DFT results

gamma-molybdenum monocarbide, -1% (0001) biaxial strain
functional: hybrid DFT (HSE06)
lowest optical phonon frequency at Γ (imaginary shown as negative): 545.1 cm⁻¹